DFT results

LAK gives TiNi2Au (P4/mmm) a density of states N(E) averaged over approximately E<sub>F</sub> ± 0.2 eV of 1.195 states/eV per atom and an average electron speed at the Fermi level of 1.969 10⁵ m/s.

DFT-LDA gives BrIrTe (R3m) an E<sub>form</sub> of -0.4 eV per atom.

SCAN gives HgPbSe<sub>2</sub> (R-3m) (remark: doubtful: it includes the strain energy of another functional's geometry) a ΔE relative to P3m1 of 62.44 meV per atom.

DFT (PBEsol) predicts that Cu2SiSe3 (Cc) (+1.5% biaxial strain in the (100) plane) has a theoretical energy gap of 0.2 eV.